A-type La2O3, Ir_La
functional: r2SCAN
remark: this charge state isn't settled
Bader charge of the Ir atom (defect charge +6): 2.30 e

MoSi2 (I4/mmm), cleavage through a sheet of Sn on Si sites in the (001) plane, C11b structure, 2.44 Sn per nm² or 1 per 4 primitive cells of the plane, neutral cell, cut between atomic planes 1.33 Å apart, with Si outermost on both sides
functional: r2SCAN
rigid separation energy (at a rigid opening of 0.25 Å): 0.343 J/m²
rigid separation energy (at a rigid opening of 0.45 Å): 0.890 J/m²
rigid separation energy (at a rigid opening of 0.6 Å): 1.349 J/m²
rigid separation energy (at a rigid opening of 0.65 Å): 1.503 J/m²
rigid separation energy (at a rigid opening of 0.9 Å): 2.245 J/m²
rigid separation energy (at a rigid opening of 1.4 Å): 3.356 J/m²